ZnMe2 adsorbed on α-cristobalite SiO2(101) with 4.9 single silanols per nm², coverage 0.61 per nm², intact by RPBE-D3//r2SCAN+rVV10 (remark: the same calculation in r2SCAN+rVV10 missed its lab check) -> E_ads (negative for stable adsorption) -0.43 eV